Crystal & Space group & Case & Theory & Remark & Result \\
\hline
lithium silver carbide (LiAgC₂) & P-6m2, No. 187 & - & DFT-r2SCAN & - & atomic volume 16.4 Å³/atom \\
Zr6Ru5Pd & Immm & (001) surface, 13.8 Å film & vdW-DF3-opt2 & doubtful: it includes the strain energy of another functional's geometry & γ_surf 2.22 J/m^2 \\
indium gallium phosphide (InGa₄P₅) & R3m, No. 160 & (11-20) surface, slab thickness = 3.9 Å & r2SCAN+D3(BJ)-ATM & doubtful: it includes the strain energy of another functional's geometry & γ_surf 0.75 J/m^2 \\
potassium palladium cobalt sulfide (K₂Pd₂CoS₄) & Fmmm, No. 69 & (110) surface, slab thickness = 7.9 Å & DFT-PBEsol & - & DOS near EF (about ±0.2 eV) 0.584 states/eV per atom; spin polarization ratio near the Fermi energy -87.58 %; maximum site-projected spin moment 1.444 μB \\
Co-Pt-Cu compound CoPt₂Cu₄ & Immm, No. 71 & - & DFT-r2SCAN & - & DOS near EF (about ±0.2 eV) 0.401 states/eV per atom; spin polarization ratio near the Fermi energy -14.21 %; maximum site-projected spin moment 2.093 μB \\
CsClF₆ & R-3m, No. 166 & - & DFT-HSE06 & - & calculated min. direct gap 4.481 eV \\
MgGeSn₂O₆ & R3, No. 146 & Ga-on-Sn substitution (site 2 of 2), 1 in every 8 substituted & TPSS & - & total spin moment ms of the cell 1 μB; maximum site-projected spin moment 0.294 μB \\
Y2Ta2C3 & C2/m & - & DFT-PBEsol & - & K0 163 GPa \\
cubic diamond (C) & - & substitutional Ni atom, 1 in every 54 substituted & DFT-r2SCAN & - & calculated highest occupied to lowest unoccupied eigenvalue gap 0.000 eV \\
tungsten aluminum oxide (WAlO₄) & C2/m, No. 12 & Be-on-Al substitution, 1 in every 6 substituted & MS1 & doubtful & calculated largest spacing between adjacent energy levels near the Fermi level 0.714 eV \\
zirconium tantalum carbide (ZrTa₂C₃) & C2/c, No. 15 & (010) surface, slab thickness = 14.3 Å & DFT-r2SCAN & - & γ_surf 3.25 J/m^2 \\
titanium iridium germanide (Ti₂IrGe₂) & P4/mnc, No. 128 & neutral Ir vacancy, 40-site supercell & DFT-PBEsol & - & DOS near EF (about ±0.4 eV) 0.701 states/eV per atom \\
La-Ir-Ga compound La₂Ir₃Ga & R-3m, No. 166 & - & DFT-HSE06 & - & DOS near EF (about ±0.4 eV) 0.390 states/eV per atom \\
La2ScZn3Ga4 & C222 & Au substituting for Zn (4-fold site), 1 in 9 & DFT-r2SCAN & - & DOS near EF (about ±0.4 eV) 0.396 states/eV per atom \\
uranium copper germanide (U₃Cu₄Ge₄) & C2/m, No. 12 & Ga-on-Ge substitution (6-fold site), 1 in every 12 substituted & PET-OMat-S (machine-learned potential) & - & energy of substitution 0.15 eV \\
In-Au-Bi compound InAu₂Bi & Pmmn, No. 59 & Pb-on-In substitution, 1 in every 8 substituted & SevenNet-l3i5 (machine-learned potential) & doubtful: it relaxed to a cell whose proportions differ from the given one's by over 8% & energy of substitution 0.44 eV \\
Ca2Ag3Au5P4 & Pm & - & DFT-r2SCAN & - & DOS near EF (about ±0.4 eV) 0.171 states/eV per atom \\
MgBaTe₂O₇ & Ama2, No. 40 & Se-on-O substitution (site 1 of 5), 1 in every 28 substituted & r2SCAN+D3(BJ) & doubtful: it includes the strain energy of another functional's geometry & energy of substitution 3.09 eV \\
Ag-Al compound Ag₅Al₃ & C2/m, No. 12 & neutral Ag vacancy (site 3 of 3), 24-atom simulation cell, Ag-rich chemical potentials & mBEEF & doubtful: it includes the strain energy of another functional's geometry & formation energy E_f 0.77 eV \\
Sr-Hf-Pt compound SrHfPt & P4/nmm, No. 129 & - & SevenNet-0 (machine-learned potential) & doubtful: it relaxed to a cell whose proportions differ from the given one's by over 8% & K0 40 GPa \\
zirconium copper telluride (Zr₂CuTe₄) & I4₁/amd, No. 141 & - & DFT-r2SCAN & - & DOS near EF (about ±0.4 eV) 0.466 states/eV per atom \\
La-Sc-Ni-Ga compound LaScNi₂Ga₂ & P-3m1, No. 164 & (10-10) surface, slab thickness = 3.7 Å & SOGGA & - & DOS near EF (about ±0.2 eV) 0.955 states/eV per atom \\
Ta-Cu-Pd compound Ta₁₀CuPd & P-1, No. 2 & - & r2SCAN+SOC & - & atomic volume 17.3 Å³/atom \\
GaAlHgSe₂Te₂ & C2, No. 5 & - & r2SCANh & doubtful: it includes the strain energy of another functional's geometry & mixing enthalpy with respect to C2 HgGa₂Se₂Te₂ and C2 HgAl₂Se₂Te₂ 2.029 meV atom⁻¹ \\